According to transition-state theory on PBEsol with r2SCAN+rVV10's prefactor, a single Cu adatom at a B-type step on Cu(111) with Ge in every other edge site (remark: the same calculation in r2SCAN+rVV10 missed its lab check on barriers; the added element's arrangement is assumed; only a scale, as the barrier is under 3 kT) has a terrace site-to-site jump frequency per path at 250 °C of 2.3e+11 s⁻¹ and a terrace site-to-site jump frequency per path at 400 °C of 3.8e+11 s⁻¹. At the transition-state theory on PBEsol with r2SCAN+rVV10's prefactor level, a Sb monomer at a close-packed step on Mo(110) (remark: the same calculation in r2SCAN+rVV10 missed its lab check on barriers) shows a terrace site-to-site jump frequency per path at 25 °C of 130 s⁻¹, a terrace site-to-site jump frequency per path at 100 °C of 14000 s⁻¹, a terrace site-to-site jump frequency per path at 250 °C of 3.1e+06 s⁻¹ and a terrace site-to-site jump frequency per path at 400 °C of 6e+07 s⁻¹. At the transition-state theory on RPBE with PBEsol's prefactor level, a single Ru adatom at an A step (with a square microfacet), with Cu in every third site of its edge, of Ru(0001) (remark: the same calculation in r2SCAN+rVV10 missed its lab check on barriers; the added element's arrangement is assumed) shows a terrace site-to-site jump frequency per path at 25 °C of 0.044 s⁻¹, a terrace site-to-site jump frequency per path at 100 °C of 27 s⁻¹, a terrace site-to-site jump frequency per path at 250 °C of 41000 s⁻¹ and a terrace site-to-site jump frequency per path at 400 °C of 2.4e+06 s⁻¹. At the transition-state theory on RPBE with PBEsol's prefactor level, a single Rh adatom at a close-packed step of Rh(100) (remark: the same calculation in r2SCAN+rVV10 missed its lab check on barriers) shows a terrace site-to-site jump frequency per path at 25 °C of 0.00098 s⁻¹, a terrace site-to-site jump frequency per path at 100 °C of 1.2 s⁻¹, a terrace site-to-site jump frequency per path at 250 °C of 4300 s⁻¹ and a terrace site-to-site jump frequency per path at 400 °C of 390000 s⁻¹. According to transition-state theory on r2SCAN+rVV10, a single Cu adatom at a square-microfacet (A-type) step on the Ir(111) surface (remark: this method missed its lab check on barriers) has a terrace site-to-site jump frequency per path at 25 °C of 2.9e+09 s⁻¹, a terrace site-to-site jump frequency per path at 100 °C of 1.1e+10 s⁻¹ and a terrace site-to-site jump frequency per path at 250 °C of 5.1e+10 s⁻¹.